gas-phase dissociative ionization e⁻ + Al(OH)(Me-amd)2 → Al(OH)(Me-amd) + Me-amd⁺ (rearranged) + 2 e⁻, Me-amd: N,N'-dimethylacetamidinato by ωB97M-V//ωB97X-D3(BJ) (remark: not checked against measurements) → thermochemical threshold energy at 0 K 13.04 eV
gas-phase ion-pair formation e⁻ + SnCl2(NMe2) → SnCl2⁻ + NMe2⁺ (rearranged) + e⁻ by CCSD(T)//ωB97X-D3(BJ) (remark: not checked against measurements) → thermochemical threshold energy at 0 K 5.20 eV
the gas-phase dissociative ionization e⁻ + ScCl2(NiPr2) → ScCl(NiPr2) + Cl⁺ + 2 e⁻ by r²SCAN-D4//ωB97X-D3(BJ) (remark: not checked against measurements) → thermochemical threshold energy at 0 K 18.39 eV
gas-phase dissociative ionization e⁻ + LaCl3(NMe3) → LaCl2(NMe3) + Cl⁺ + 2 e⁻ by B2GP-PLYP-D3(BJ)//ωB97X-D3(BJ) (remark: not checked against measurements) → thermochemical threshold energy at 0 K 18.58 eV
the gas-phase dissociative ionization e⁻ + LaH(NMe2)2 → La(NMe2)2 + H⁺ + 2 e⁻ by ωB97M-V//ωB97X-D3(BJ) (remark: not checked against measurements) → thermochemical threshold energy at 0 K 16.46 eV
gas-phase dissociative electron attachment e⁻ + B(NH2)(NHtBu)2 → B(NH2)(NHtBu) + NHtBu⁻ by ωB97M-V//ωB97X-D3(BJ) (remark: not checked against measurements) → thermochemical threshold energy at 0 K 4.30 eV
gas-phase dissociative ionization e⁻ + ScEt2(NH2) → ScEt(NH2)⁺ (rearranged) + C2H5 + 2 e⁻ by r²SCAN-D4//ωB97X-D3(BJ) (remark: not checked against measurements) → thermochemical threshold energy at 0 K 8.09 eV
the gas-phase dissociative electron attachment e⁻ + InMe2(iPr-amd) → InMe2 + iPr-amd⁻, iPr-amd: N,N'-diisopropylacetamidinato by ωB97M-V//ωB97X-D3(BJ) (remark: not checked against measurements) → thermochemical threshold energy at 0 K 1.87 eV
the gas-phase dissociative ionization e⁻ + GaCl2(hmds) → GaCl(hmds)⁺ + Cl + 2 e⁻, hmds: bis(trimethylsilyl)amido by ωB97M-V//ωB97X-D3(BJ) (remark: not checked against measurements) → thermochemical threshold energy at 0 K 10.78 eV
gas-phase dissociative ionization e⁻ + Ir(CO)(PMe3) → Ir(PMe3)⁺ + CO + 2 e⁻ by CCSD(T)//ωB97X-D3(BJ) (remark: not checked against measurements) → thermochemical threshold energy at 0 K 9.03 eV
the gas-phase dissociative electron attachment e⁻ + SnMe3(SMe) → SnMe2(SMe) + CH3⁻ by CCSD(T)//ωB97X-D3(BJ) (remark: not checked against measurements) → thermochemical threshold energy at 0 K 2.86 eV
gas-phase ion-pair formation e⁻ + Sb(SMe)3 → Sb(SMe)2⁺ + SMe⁻ + e⁻ by B2GP-PLYP-D3(BJ)//ωB97X-D3(BJ) (remark: not checked against measurements) → thermochemical threshold energy at 0 K 7.46 eV
gas-phase dissociative ionization e⁻ + As(NH2)(NHtBu)2 → As(NHtBu)2⁺ + NH2 + 2 e⁻ by ωB97M-V//ωB97X-D3(BJ) (remark: not checked against measurements) → thermochemical threshold energy at 0 K 8.52 eV
gas-phase dissociative ionization e⁻ + SeMe(OtBu) → SeMe + OtBu⁺ (rearranged) + 2 e⁻ by B2GP-PLYP-D3(BJ)//ωB97X-D3(BJ) (remark: not checked against measurements) → thermochemical threshold energy at 0 K 8.13 eV
gas-phase dissociative ionization e⁻ + Co(C2Me2)(CO)2(NO) → Co(CO)2(NO)⁺ + MeC≡CMe + 2 e⁻, C2Me2: 2-butyne by r²SCAN-D4//ωB97X-D3(BJ) (remark: not checked against measurements) → thermochemical threshold energy at 0 K 9.36 eV
gas-phase dissociative ionization e⁻ + Zr(NH2)2(NMe2)2 → Zr(NH2)2(NMe2) + NMe2⁺ (rearranged) + 2 e⁻ by ωB97M-V//ωB97X-D3(BJ) (remark: not checked against measurements) → thermochemical threshold energy at 0 K 9.48 eV
gas-phase ion-pair formation e⁻ + MnCp(CO)(N2) → MnCp(N2)⁻ (as loosely held pieces) + CO⁺ + e⁻ by r²SCAN-D4//ωB97X-D3(BJ) (remark: not checked against measurements; a ground state's spin is unsure) → thermochemical threshold energy at 0 K 15.28 eV
gas-phase dissociative ionization e⁻ + InCl3(NCMe) → InCl3 + MeCN⁺ + 2 e⁻, NCMe: acetonitrile by CCSD(T)//ωB97X-D3(BJ) (remark: not checked against measurements) → thermochemical threshold energy at 0 K 13.09 eV
gas-phase dissociative electron attachment e⁻ + WCl5(OSiMe3) → WCl4(OSiMe3) + Cl⁻ by PBE0-D3(BJ)//ωB97X-D3(BJ) (remark: not checked against measurements) → thermochemical threshold energy at 0 K -1.25 eV
gas-phase ion-pair formation e⁻ + Pt(MeCp) → Pt⁻ + MeCp⁺ + e⁻ by CCSD(T)//ωB97X-D3(BJ) (remark: not checked against measurements; a ground state's spin is unsure) → thermochemical threshold energy at 0 K 8.66 eV
gas-phase dissociative electron attachment e⁻ + LaH(OiPr)2 → La(OiPr)2 + H⁻ by B2GP-PLYP-D3(BJ)//ωB97X-D3(BJ) (remark: not checked against measurements) → thermochemical threshold energy at 0 K 2.13 eV
gas-phase ion-pair formation e⁻ + Hf(OMe)4(PMe3) → Hf(OMe)4⁻ + PMe3⁺ + e⁻ by B2GP-PLYP-D3(BJ)//ωB97X-D3(BJ) (remark: not checked against measurements) → thermochemical threshold energy at 0 K 9.10 eV
e⁻ + TiCl$_{3}$(hmds) → TiCl$_{3}$ + hmds⁻ (gas-phase DEA), hmds: bis(trimethylsilyl)amido by ωB97M-V//ωB97X-D3(BJ) (remark: not checked against measurements) → thermochemical threshold energy at 0 K 0.96 eV
gas-phase dissociative electron attachment e⁻ + CrCp(NH2) → Cr(NH2) + Cp⁻ by PBE0-D3(BJ)//ωB97X-D3(BJ) (remark: not checked against measurements) → thermochemical threshold energy at 0 K 1.68 eV